{"compound": "LiNi2O4", "space_group": "Imma", "system": "temperature: 300, mass of: Li, mass: 23.0", "method": "Boltzmann equation in r²SCAN+U, with Li's mass set to 23", "remark": "without scattering by spins", "orientation-averaged phonon thermal conductivity at 300 K from the Boltzmann transport equation using r²SCAN+U and a modified mass for one element [W/m·K]": 23.99, "lattice thermal conductivity along the most conductive direction at 300 K from the Boltzmann transport equation (r2SCAN+U, atomic mass of one element changed) [W/m·K]": 28.08, "lattice thermal conductivity along the least conductive direction at 300 K (BTE, r2SCAN+U, atomic mass of one element modified) [W/m·K]": 21.59, "lattice thermal conductivity anisotropy ratio κ_max/κ_min at 300 K (BTE, r2SCAN+U, one element's mass changed)": 1.30, "isotopically pure κ_lat at 300 K (orientational average, phonon BTE, r²SCAN+U, mass substitution on one element) [W/m·K]": 24.80, "a-axis lattice thermal conductivity at 300 K (BTE, r2SCAN+U, atomic mass of one element modified) [W/m·K]": 21.59}
{"compound": "NdFe3(BO3)4", "space_group": "R32", "system": "temperature: 300, mass of: Nd, mass: 40.0", "method": "Boltzmann equation in r²SCAN+U, with Nd's mass set to 40", "remark": "without scattering by spins", "orientation-averaged phonon thermal conductivity at 300 K from the Boltzmann transport equation using r²SCAN+U and a modified mass for one element [W/m·K]": 4.27, "lattice thermal conductivity along the most conductive direction at 300 K from the Boltzmann transport equation (r2SCAN+U, atomic mass of one element changed) [W/m·K]": 4.65, "lattice thermal conductivity along the least conductive direction at 300 K (BTE, r2SCAN+U, atomic mass of one element modified) [W/m·K]": 4.07, "lattice thermal conductivity anisotropy ratio κ_max/κ_min at 300 K (BTE, r2SCAN+U, one element's mass changed)": 1.14, "isotopically pure κ_lat at 300 K (orientational average, phonon BTE, r²SCAN+U, mass substitution on one element) [W/m·K]": 4.30, "a-axis lattice thermal conductivity at 300 K (BTE, r2SCAN+U, atomic mass of one element modified) [W/m·K]": 4.07}
{"compound": "scheelite-type CaWO₄", "system": "temperature: 300, mass of: Ca, mass: 87.6", "method": "Boltzmann equation in r²SCAN+U, with Ca's mass set to 87.6", "orientation-averaged phonon thermal conductivity at 300 K from the Boltzmann transport equation using r²SCAN+U and a modified mass for one element [W/m·K]": 2.76, "lattice thermal conductivity along the most conductive direction at 300 K from the Boltzmann transport equation (r2SCAN+U, atomic mass of one element changed) [W/m·K]": 2.81, "lattice thermal conductivity along the least conductive direction at 300 K (BTE, r2SCAN+U, atomic mass of one element modified) [W/m·K]": 2.65, "lattice thermal conductivity anisotropy ratio κ_max/κ_min at 300 K (BTE, r2SCAN+U, one element's mass changed)": 1.06, "isotopically pure κ_lat at 300 K (orientational average, phonon BTE, r²SCAN+U, mass substitution on one element) [W/m·K]": 2.76, "mean fractional linewidth ⟨Γ/ω⟩ at T = 300 K from the phonon BTE (r2SCAN+U, one element assigned a different mass) [%]": 2.75}
{"compound": "Bi₂NiO₆", "space_group": "P4₂/mnm, #136", "system": "temperature: 300, mass of: Bi, mass: 58.7", "method": "Boltzmann equation in r²SCAN+U, with Bi's mass set to 58.7", "remark": "without scattering by spins", "orientation-averaged phonon thermal conductivity at 300 K from the Boltzmann transport equation using r²SCAN+U and a modified mass for one element [W/m·K]": 13.60, "lattice thermal conductivity along the most conductive direction at 300 K from the Boltzmann transport equation (r2SCAN+U, atomic mass of one element changed) [W/m·K]": 15.63, "lattice thermal conductivity along the least conductive direction at 300 K (BTE, r2SCAN+U, atomic mass of one element modified) [W/m·K]": 12.58, "lattice thermal conductivity anisotropy ratio κ_max/κ_min at 300 K (BTE, r2SCAN+U, one element's mass changed)": 1.24, "isotopically pure κ_lat at 300 K (orientational average, phonon BTE, r²SCAN+U, mass substitution on one element) [W/m·K]": 13.72, "a-axis lattice thermal conductivity at 300 K (BTE, r2SCAN+U, atomic mass of one element modified) [W/m·K]": 12.58}